compound & system & functional & remark & bond length Cl-P [Å] & height above the adsorbate-free surface's top heavy atom [Å] \\
\hline
clean α-Al$_2$O$_3$(0001) & Cl atom (bonded to P; one of 3 alike) of intact adsorbed PCl3, coverage 0.73 per nm² & r2SCAN+rVV10 & at best metastable, as a reacted form is lower & 2.01 & 3.4 \\